First-principles data

InMg2Sr3 (No. 164), (0001) surface, outermost layer half a layer of Mg, subsurface Sr and Mg
functional: r2SCAN meta-GGA
surface formation energy: 0.58 J m⁻²

alpha-quartz SiO2, complex of sulfur substituting for oxygen and lithium in an interstitial position (S_{O}–Li_{i})
functional: HSE06 hybrid DFT
remark: S_O–Li_i(+1) is lower with its parts further apart; shallow levels aren't counted
maximum stable charge: 1 e

ordered Hg0.25Zn0.75Te (No. 31), tellurium on the mercury site (TeHg)
functional: DD-RSH-CAM
remark: further charges may be stable
charge-state transition level (2+/+) referenced to the VBM: 0.12 eV
charge-state transition level (2+/+) under the CBM: 1.92 eV
charge-state transition level (+/0) referenced to the VBM: 0.35 eV
charge-state transition level (+/0) under the CBM: 1.70 eV
charge-state transition level (0/2-) referenced to the VBM: 1.36 eV
charge-state transition level (0/2-) under the CBM: 0.68 eV

BN (F-43m), (110) surface, ending in BN over BN, from the bulk band edges
functional: HSE06 hybrid DFT
E_vac − E_VBM: 7.82 eV

ZnCaSrAs2 (No. 36), (100) surface, outermost layer ZnCaSrAs2, subsurface ZnCaSrAs2, from the bulk band edges
functional: r2SCAN+rVV10
E_vac − E_VBM: 3.94 eV

β-LiAsSe2, electron self-trapping
functional: r2SCAN meta-GGA
remark: no self-trapped carrier was found
stabilisation energy of the self-trapped state: 0.00 eV

Si, complex of gold on a lattice site and boron on a lattice site (AuSi–BSi)
functional: HSE06 hybrid DFT
remark: shallow levels aren't counted
maximum stable charge: 1 e
lowest stable q: -2 e

GeSb2Te4 (No. 160), tellurium on the germanium site (TeGe)
functional: r2SCAN+rVV10 with HSE06 band edges
remark: further charges may be stable
ZPL position for hole capture by a center of charge +1: 0.21 eV
lattice reorganization energy λ (h⁺ capture, initial q = +1): 0.14 eV
average phonon energy for hole capture in charge state +1: 9 meV
lower bound on the Huang–Rhys factor S for hole capture in charge state +1: 15.1
classical energy barrier for hole capture by multiphonon emission at charge +1: 0.01 eV